Relaxed structures from a DFT study of interstitial Mn at the Frank partial of interstitial type in Si (Fd-3m)

They can include metastable forms and reference structures, such as a clean host or a free molecule. Learned potentials proposed many of the starting structures, and made any amorphous part.

The defect in the dipole's cell (MnSi624, net moment 5 μB), relaxed in r2SCAN:
625
Lattice="20.0514 -20.3168 -0.0005 20.2121 20.3168 -0.0013 0 0 15.3992" pbc="T T T"
Si 25.356 -12.397 0.017
Si 25.375 -10.056 0.048
Si 18.652 -9.761 0.02
Si 14.12 -9.166 0.008
Si 20.903 -9.009 0.035
Si 14.14 -6.774 0.042
Si 23.303 5.946 0.029
Si 18.801 9.018 0.031
Si 21.046 9.778 0.007
Si 14.35 12.381 0.027
Si 16.626 12.948 -0.002
Si 27.658 -9.535 0.088
Si 27.667 -7.159 0.098
Si 20.932 -6.657 0.067
Si 29.951 -6.665 0.085
Si 23.213 -5.965 0.083
Si 16.375 -5.903 0.061
Si 23.252 -3.585 0.112
Si 16.385 -3.523 0.106
Si 25.541 -2.871 0.139
Si 11.806 -2.812 0.116
Si 18.661 -2.741 0.107
Si 18.671 -0.368 0.149
Si 20.921 0.387 0.118
Si 21.003 2.76 0.085
Si 27.791 3 0.056
Si 16.447 3.598 0.119
Si 23.268 3.567 0.058
Si 16.494 5.973 0.085
Si 9.779 6.555 0.122
Si 18.771 6.669 0.059
Si 12.047 7.123 0.105
Si 12.049 9.499 0.088
Si 14.331 10.039 0.053
Si 29.957 -4.314 0.158
Si 25.371 -0.437 0.167
Si 14.163 2.885 0.153
Si 9.757 4.16 0.17
Si 14.176 0.466 0.265
Si 11.916 -0.297 0.421
Si 27.473 0.601 0.512
Si 8.307 -1.335 1.481
Si 6.02 -1.134 1.61
Si 5.955 1.127 1.667
Si 33.577 1.098 1.739
Si 31.253 1.26 1.715
Si 19.741 -19.148 1.781
Si 6.392 -4.761 1.847
Si 8.511 -3.631 1.843
Si 35.85 -1.96 1.794
Si 33.727 -1.159 1.754
Mn 29.312 -0.708 1.792
Si 3.845 1.958 1.758
Si 37.802 1.974 1.778
Si 22.137 16.013 1.845
Si 22.096 18.353 1.751
Si 19.95 19.159 1.779
Si 24.116 -16.06 1.879
Si 17.557 -15.999 1.863
Si 19.752 -15.202 1.873
Si 26.442 -13.254 1.941
Si 13.07 -13.223 1.882
Si 19.756 -12.87 1.907
Si 15.257 -12.242 1.901
Si 21.991 -12.139 1.922
Si 15.274 -9.881 1.931
Si 10.814 -9.562 1.895
Si 17.504 -9.023 1.947
Si 10.861 -7.186 1.889
Si 33.345 -4.763 1.926
Si 35.634 -4.264 1.891
Si 31.154 3.613 1.863
Si 26.616 3.82 1.931
Si 6.36 4.739 1.9
Si 33.287 4.758 1.861
Si 26.661 6.196 1.912
Si 28.834 7.251 1.884
Si 22.192 9.046 1.935
Si 28.887 9.621 1.887
Si 24.417 9.911 1.915
Si 17.714 12.148 1.924
Si 24.432 12.264 1.887
Si 19.945 12.885 1.9
Si 26.619 13.232 1.868
Si 19.944 15.216 1.868
Si 28.745 -10.449 2.018
Si 22.022 -9.802 1.956
Si 24.299 -9.172 1.973
Si 31.02 -7.545 2.025
Si 24.34 -6.804 1.998
Si 17.525 -6.661 1.982
Si 26.624 -6.175 2.017
Si 12.985 -6.029 1.97
Si 19.788 -5.884 1.994
Si 26.73 -3.76 2.027
Si 12.973 -3.594 2.032
Si 19.817 -3.522 2.028
Si 29.051 -3.181 2.047
Si 22.102 -2.784 2.036
Si 15.234 -2.74 2.04
Si 22.015 -0.408 2.047
Si 24.223 0.387 2.041
Si 17.588 2.796 2.047
Si 24.411 2.796 1.981
Si 19.871 3.534 2.02
Si 19.91 5.897 1.987
Si 13.111 6.194 2.036
Si 22.167 6.686 1.964
Si 15.39 6.817 2.009
Si 8.695 7.49 2.032
Si 15.416 9.179 1.98
Si 17.689 9.813 1.955
Si 10.968 10.407 2.018
Si 13.266 13.23 1.954
Si 17.566 0.42 2.101
Si 10.79 3.153 2.13
Si 13.07 3.79 2.07
Si 15.303 -0.345 2.164
Si 10.878 0.717 2.423
Si 27.54 0.71 3.15
Si 8.828 -0.065 3.344
Si 5.04 -1.923 3.556
Si 7.152 1.597 3.587
Si 34.635 1.922 3.637
Si 20.755 -18.341 3.708
Si 32.616 -1.638 3.721
Si 2.886 -1.154 3.666
Si 36.858 -1.151 3.71
Si 30.947 0.021 3.736
Si 2.842 1.158 3.682
Si 36.798 1.163 3.692
Si 18.944 18.353 3.708
Si 20.829 -15.999 3.792
Si 23.045 -15.26 3.806
Si 16.458 -15.233 3.79
Si 16.431 -12.909 3.822
Si 23.08 -12.947 3.843
Si 18.645 -12.097 3.834
Si 11.962 -10.222 3.821
Si 9.714 -6.535 3.807
Si 5.188 -4.211 3.763
Si 9.733 -4.146 3.791
Si 27.823 3.037 3.78
Si 7.442 3.882 3.822
Si 29.963 4.213 3.784
Si 34.5 4.22 3.778
Si 29.99 6.593 3.802
Si 32.128 7.733 3.807
Si 27.742 10.263 3.819
Si 21.055 12.117 3.828
Si 27.789 12.625 3.799
Si 16.625 12.948 3.848
Si 23.265 12.931 3.81
Si 16.656 15.262 3.817
Si 23.231 15.251 3.775
Si 18.868 16.01 3.79
Si 25.359 -12.39 3.865
Si 25.381 -10.047 3.896
Si 18.659 -9.754 3.868
Si 27.665 -9.518 3.936
Si 14.123 -9.162 3.858
Si 20.91 -9 3.883
Si 27.678 -7.134 3.942
Si 14.143 -6.77 3.892
Si 20.948 -6.645 3.912
Si 16.378 -5.9 3.911
Si 23.234 -5.948 3.922
Si 32.27 -3.921 3.863
Si 23.308 -3.562 3.942
Si 25.619 -2.83 3.931
Si 25.503 -0.387 3.858
Si 21.024 2.757 3.946
Si 23.294 3.555 3.925
Si 23.317 5.935 3.891
Si 16.495 5.974 3.936
Si 18.772 6.669 3.912
Si 25.543 6.834 3.88
Si 18.801 9.02 3.882
Si 25.572 9.216 3.851
Si 12.047 9.501 3.944
Si 21.046 9.778 3.86
Si 14.329 10.04 3.905
Si 14.349 12.381 3.879
Si 29.956 -6.602 3.965
Si 29.959 -4.224 3.992
Si 16.392 -3.52 3.957
Si 11.805 -2.812 3.967
Si 18.67 -2.739 3.959
Si 18.704 -0.367 4.022
Si 20.973 0.384 4.007
Si 14.164 2.887 4.005
Si 16.448 3.599 3.972
Si 9.755 4.161 4.021
Si 9.778 6.556 3.973
Si 12.045 7.126 3.959
Si 14.175 0.467 4.118
Si 28.844 -0.936 4.19
Si 11.914 -0.297 4.273
Si 8.302 -1.335 5.33
Si 6.015 -1.133 5.459
Si 5.949 1.128 5.517
Si 19.743 -19.145 5.63
Si 33.82 -1.131 5.623
Si 33.769 1.135 5.597
Si 31.506 1.399 5.554
Si 3.839 1.959 5.607
Si 37.805 1.978 5.628
Si 22.094 18.356 5.601
Si 19.947 19.161 5.631
Si 24.115 -16.059 5.728
Si 17.555 -15.996 5.711
Si 19.751 -15.202 5.721
Si 13.086 -13.199 5.732
Si 10.815 -9.571 5.747
Si 10.862 -7.192 5.741
Si 6.391 -4.76 5.697
Si 35.646 -4.264 5.747
Si 8.51 -3.63 5.693
Si 35.914 -1.968 5.655
Si 31.178 3.689 5.709
Si 6.359 4.741 5.75
Si 33.306 4.793 5.71
Si 28.842 7.223 5.742
Si 28.89 9.601 5.742
Si 24.432 12.265 5.74
Si 26.618 13.232 5.719
Si 19.944 15.217 5.718
Si 22.135 16.016 5.694
Si 26.442 -13.25 5.79
Si 19.756 -12.87 5.756
Si 15.27 -12.226 5.75
Si 21.991 -12.14 5.771
Si 15.282 -9.869 5.78
Si 22.02 -9.804 5.805
Si 24.296 -9.175 5.822
Si 17.512 -9.013 5.796
Si 24.33 -6.809 5.847
Si 17.536 -6.651 5.83
Si 12.985 -6.032 5.82
Si 19.803 -5.874 5.84
Si 33.355 -4.76 5.784
Si 24.474 2.774 5.842
Si 26.729 3.615 5.819
Si 19.914 5.896 5.838
Si 26.722 6.06 5.787
Si 22.173 6.68 5.817
Si 22.194 9.042 5.787
Si 15.415 9.18 5.831
Si 17.688 9.815 5.805
Si 24.418 9.911 5.772
Si 17.713 12.15 5.775
Si 19.944 12.887 5.751
Si 13.271 13.233 5.81
Si 28.745 -10.442 5.866
Si 31.022 -7.527 5.885
Si 26.611 -6.183 5.865
Si 26.66 -3.767 5.889
Si 12.974 -3.596 5.881
Si 19.845 -3.509 5.871
Si 22.144 -2.778 5.87
Si 15.235 -2.741 5.889
Si 22.198 -0.401 5.895
Si 24.495 0.385 5.891
Si 17.593 2.795 5.897
Si 19.879 3.532 5.871
Si 13.069 3.791 5.92
Si 13.109 6.195 5.887
Si 15.388 6.818 5.859
Si 8.695 7.496 5.882
Si 10.967 10.42 5.873
Si 28.969 -3.275 6.019
Si 15.305 -0.347 6.014
Si 17.569 0.419 5.952
Si 10.789 3.153 5.979
Si 10.874 0.717 6.272
Si 29.015 -0.915 6.525
Si 8.824 -0.063 7.192
Si 5.037 -1.921 7.407
Si 30.976 0.051 7.375
Si 7.147 1.598 7.436
Si 32.629 -1.616 7.54
Si 2.883 -1.152 7.518
Si 2.837 1.16 7.534
Si 34.709 1.944 7.527
Si 20.748 -18.341 7.564
Si 20.826 -15.999 7.643
Si 16.464 -15.225 7.642
Si 5.187 -4.209 7.612
Si 9.733 -4.148 7.64
Si 36.88 -1.148 7.582
Si 36.851 1.166 7.571
Si 34.507 4.235 7.634
Si 27.79 12.62 7.647
Si 23.23 15.255 7.624
Si 18.872 16.011 7.644
Si 18.96 18.352 7.573
Si 23.044 -15.261 7.656
Si 16.435 -12.903 7.673
Si 23.079 -12.947 7.693
Si 25.358 -12.391 7.716
Si 18.648 -12.095 7.685
Si 11.961 -10.231 7.674
Si 25.378 -10.047 7.747
Si 18.658 -9.755 7.718
Si 14.124 -9.164 7.708
Si 20.908 -9.005 7.732
Si 14.145 -6.772 7.741
Si 9.714 -6.538 7.655
Si 32.273 -3.9 7.707
Si 7.441 3.883 7.671
Si 29.965 4.176 7.659
Si 23.331 5.92 7.738
Si 29.986 6.566 7.664
Si 25.565 6.794 7.715
Si 32.125 7.721 7.66
Si 18.8 9.019 7.73
Si 25.583 9.19 7.689
Si 21.045 9.778 7.707
Si 27.744 10.256 7.667
Si 21.055 12.118 7.676
Si 14.351 12.381 7.733
Si 16.626 12.948 7.702
Si 23.263 12.936 7.658
Si 16.661 15.261 7.673
Si 27.663 -9.518 7.786
Si 27.671 -7.134 7.795
Si 20.94 -6.653 7.764
Si 29.954 -6.624 7.847
Si 23.221 -5.964 7.776
Si 16.382 -5.899 7.758
Si 23.27 -3.585 7.804
Si 16.399 -3.519 7.802
Si 25.56 -2.879 7.823
Si 11.804 -2.814 7.816
Si 18.682 -2.738 7.8
Si 18.741 -0.367 7.849
Si 21.03 0.378 7.823
Si 21.044 2.752 7.789
Si 27.905 2.829 7.768
Si 23.32 3.54 7.772
Si 16.448 3.598 7.818
Si 16.495 5.973 7.784
Si 9.776 6.558 7.822
Si 18.771 6.669 7.759
Si 12.043 7.129 7.809
Si 12.046 9.507 7.796
Si 14.329 10.041 7.757
Si 29.972 -4.253 7.914
Si 25.561 -0.453 7.891
Si 14.163 2.883 7.851
Si 9.754 4.162 7.869
Si 14.172 0.464 7.963
Si 11.912 -0.299 8.12
Si 27.816 0.311 8.139
Si 8.301 -1.335 9.178
Si 6.014 -1.132 9.309
Si 31.433 1.342 9.331
Si 5.945 1.128 9.367
Si 33.714 1.135 9.416
Si 19.755 -19.144 9.501
Si 6.391 -4.76 9.544
Si 8.509 -3.631 9.541
Si 35.891 -1.963 9.508
Si 33.791 -1.126 9.47
Si 3.834 1.958 9.461
Si 37.822 1.981 9.51
Si 22.137 16.019 9.544
Si 22.1 18.358 9.458
Si 19.955 19.163 9.495
Si 24.114 -16.059 9.579
Si 17.556 -15.994 9.565
Si 19.752 -15.201 9.573
Si 26.441 -13.251 9.64
Si 13.082 -13.209 9.585
Si 19.756 -12.87 9.607
Si 15.266 -12.232 9.602
Si 21.991 -12.142 9.622
Si 15.279 -9.874 9.631
Si 10.814 -9.573 9.597
Si 17.508 -9.018 9.646
Si 10.863 -7.194 9.589
Si 33.349 -4.753 9.628
Si 35.642 -4.261 9.598
Si 31.187 3.649 9.565
Si 6.358 4.741 9.6
Si 33.305 4.781 9.57
Si 26.717 6.055 9.647
Si 28.839 7.218 9.595
Si 22.195 9.041 9.63
Si 28.89 9.597 9.593
Si 24.42 9.906 9.605
Si 17.716 12.148 9.625
Si 24.433 12.261 9.58
Si 19.945 12.887 9.599
Si 26.618 13.232 9.566
Si 19.948 15.217 9.569
Si 28.745 -10.443 9.717
Si 22.017 -9.806 9.656
Si 24.293 -9.18 9.674
Si 24.321 -6.815 9.701
Si 17.53 -6.656 9.681
Si 26.603 -6.199 9.724
Si 12.986 -6.033 9.669
Si 19.793 -5.881 9.692
Si 12.976 -3.597 9.728
Si 19.827 -3.517 9.725
Si 22.117 -2.786 9.732
Si 15.238 -2.741 9.734
Si 17.594 2.793 9.739
Si 24.468 2.756 9.704
Si 19.88 3.53 9.708
Si 26.728 3.611 9.69
Si 19.914 5.894 9.681
Si 13.11 6.188 9.731
Si 22.173 6.679 9.656
Si 15.388 6.816 9.706
Si 8.694 7.494 9.732
Si 15.417 9.177 9.679
Si 17.688 9.814 9.653
Si 10.968 10.413 9.733
Si 13.268 13.238 9.659
Si 31.021 -7.533 9.757
Si 26.638 -3.788 9.754
Si 28.92 -3.166 9.845
Si 22.14 -0.408 9.77
Si 17.579 0.417 9.78
Si 24.409 0.359 9.792
Si 10.788 3.152 9.827
Si 13.068 3.786 9.765
Si 15.311 -0.347 9.851
Si 10.873 0.717 10.119
Si 28.814 -0.721 10.203
Si 8.825 -0.064 11.04
Si 30.855 0.039 11.165
Si 5.043 -1.921 11.259
Si 7.149 1.597 11.284
Si 20.755 -18.341 11.43
Si 32.552 -1.61 11.361
Si 2.89 -1.153 11.373
Si 36.863 -1.148 11.432
Si 2.842 1.158 11.394
Si 36.799 1.164 11.421
Si 34.638 1.926 11.373
Si 18.947 18.352 11.425
Si 20.828 -15.998 11.495
Si 23.045 -15.261 11.507
Si 16.459 -15.232 11.497
Si 16.429 -12.91 11.525
Si 23.079 -12.947 11.544
Si 18.643 -12.101 11.536
Si 11.959 -10.233 11.524
Si 9.714 -6.537 11.503
Si 5.188 -4.209 11.461
Si 9.733 -4.147 11.487
Si 7.441 3.881 11.52
Si 29.956 4.161 11.505
Si 34.502 4.223 11.492
Si 29.987 6.556 11.513
Si 25.545 6.822 11.55
Si 32.122 7.718 11.51
Si 25.573 9.208 11.531
Si 27.742 10.26 11.514
Si 21.055 12.118 11.524
Si 27.79 12.623 11.495
Si 16.629 12.946 11.549
Si 23.263 12.937 11.499
Si 16.663 15.26 11.519
Si 23.23 15.255 11.471
Si 18.873 16.01 11.492
Si 25.359 -12.392 11.567
Si 25.378 -10.048 11.598
Si 18.653 -9.76 11.569
Si 27.664 -9.523 11.639
Si 14.121 -9.167 11.558
Si 20.902 -9.01 11.583
Si 14.141 -6.774 11.591
Si 20.931 -6.659 11.615
Si 23.211 -5.971 11.63
Si 16.377 -5.902 11.609
Si 32.259 -3.898 11.55
Si 21.022 2.754 11.637
Si 27.876 2.835 11.649
Si 23.294 3.549 11.611
Si 23.317 5.929 11.583
Si 16.494 5.972 11.631
Si 18.769 6.669 11.603
Si 18.8 9.018 11.577
Si 12.053 9.482 11.639
Si 21.044 9.779 11.551
Si 14.331 10.037 11.603
Si 14.355 12.378 11.577
Si 27.664 -7.139 11.651
Si 29.931 -6.569 11.682
Si 23.251 -3.594 11.66
Si 16.389 -3.523 11.653
Si 25.537 -2.886 11.686
Si 11.806 -2.814 11.663
Si 18.667 -2.741 11.653
Si 18.7 -0.369 11.701
Si 20.967 0.381 11.675
Si 14.162 2.883 11.698
Si 16.446 3.597 11.662
Si 9.754 4.159 11.719
Si 9.777 6.554 11.671
Si 12.048 7.112 11.654
Si 29.94 -4.158 11.751
Si 25.501 -0.46 11.771
Si 14.174 0.464 11.804
Si 11.914 -0.299 11.964
Si 27.746 0.31 12.055
Si 8.308 -1.334 13.028
Si 6.021 -1.134 13.16
Si 5.957 1.127 13.219
Si 31.319 1.303 13.18
Si 35.846 -1.958 13.346
Si 33.728 -1.14 13.301
Si 33.621 1.121 13.266
Si 3.848 1.958 13.312
Si 22.097 18.354 13.307
Si 19.951 19.16 13.342
Si 19.728 -19.146 13.35
Si 24.116 -16.059 13.429
Si 17.555 -16 13.416
Si 19.75 -15.205 13.424
Si 13.075 -13.218 13.435
Si 10.813 -9.57 13.445
Si 10.861 -7.192 13.439
Si 6.393 -4.758 13.393
Si 35.64 -4.263 13.439
Si 8.512 -3.629 13.39
Si 37.784 1.973 13.359
Si 31.164 3.629 13.418
Si 6.36 4.739 13.449
Si 33.291 4.768 13.421
Si 28.837 7.224 13.439
Si 28.889 9.603 13.439
Si 24.409 9.926 13.445
Si 24.428 12.275 13.425
Si 19.947 12.885 13.45
Si 26.618 13.236 13.413
Si 19.946 15.215 13.419
Si 22.138 16.013 13.395
Si 26.442 -13.254 13.49
Si 19.752 -12.874 13.457
Si 15.26 -12.238 13.452
Si 21.987 -12.145 13.472
Si 15.275 -9.879 13.481
Si 22.014 -9.81 13.506
Si 24.29 -9.184 13.525
Si 17.504 -9.022 13.497
Si 17.525 -6.66 13.532
Si 12.984 -6.033 13.519
Si 19.787 -5.884 13.544
Si 33.352 -4.762 13.467
Si 24.428 2.778 13.545
Si 26.668 3.689 13.504
Si 19.905 5.898 13.529
Si 26.691 6.108 13.479
Si 22.161 6.688 13.501
Si 22.189 9.048 13.477
Si 15.418 9.177 13.529
Si 17.69 9.812 13.503
Si 17.717 12.146 13.475
Si 13.268 13.23 13.498
Si 28.745 -10.451 13.566
Si 31.025 -7.557 13.558
Si 24.315 -6.819 13.554
Si 26.597 -6.207 13.581
Si 26.622 -3.795 13.611
Si 12.972 -3.597 13.579
Si 19.816 -3.521 13.577
Si 22.102 -2.786 13.586
Si 15.232 -2.742 13.586
Si 22.073 -0.408 13.61
Si 17.55 0.419 13.631
Si 24.312 0.378 13.616
Si 17.582 2.795 13.589
Si 19.864 3.536 13.557
Si 13.071 3.786 13.618
Si 13.112 6.188 13.584
Si 15.39 6.815 13.556
Si 8.695 7.489 13.581
Si 10.97 10.397 13.555
Si 28.901 -3.18 13.742
Si 15.293 -0.347 13.703
Si 10.79 3.152 13.677
Si 10.88 0.716 13.969
Si 28.728 -0.712 14.22
Si 8.832 -0.066 14.892
Si 5.045 -1.923 15.107
Si 30.834 -0.024 15.075
Si 7.157 1.597 15.136
Si 32.54 -1.656 15.222
Si 2.893 -1.155 15.219
Si 2.846 1.157 15.234
Si 34.571 1.91 15.225
Si 20.759 -18.342 15.264
Si 20.828 -16.001 15.343
Si 16.456 -15.239 15.343
Si 5.189 -4.212 15.312
Si 9.733 -4.145 15.338
Si 36.841 -1.153 15.268
Si 36.751 1.16 15.27
Si 34.497 4.213 15.337
Si 27.788 12.63 15.343
Si 23.232 15.25 15.324
Si 18.867 16.01 15.34
Si 18.932 18.353 15.265
Si 23.045 -15.263 15.357
Si 23.077 -12.95 15.394
Si 16.425 -12.915 15.373
Si 18.64 -12.103 15.385
Si 11.959 -10.228 15.373
Si 9.713 -6.533 15.353
Si 32.253 -3.948 15.388
Si 7.443 3.882 15.371
Si 29.948 4.183 15.353
Si 29.987 6.574 15.362
Si 25.518 6.871 15.381
Si 32.122 7.725 15.359
Si 25.56 9.241 15.371
Si 27.739 10.27 15.359
Si 21.056 12.117 15.377
Si 23.266 12.93 15.356
Si 16.656 15.262 15.367
